Simulation summary

V_O defect in the interface region of a-ZrO2 on a-Al2O3, interface 1, depth 1.9 Å into a-Al2O3, 3 aluminum neighbors / HSE06 (remark: one site in one model; a metastable level; includes a wider rearrangement of the stack; not converged with the cell's size; this method missed its lab check) / Fermi level above the amorphous ZrO2 VBM at which charge states +1 and 0 have equal formation energy: 2.98 eV / (+1/0) charge transition level below the CBM of amorphous ZrO2: 2.09 eV / Fermi level above the amorphous Al2O3 VBM at which charge states +1 and 0 have equal formation energy: 2.96 eV / (+1/0) charge transition level below the CBM of amorphous Al2O3: 2.48 eV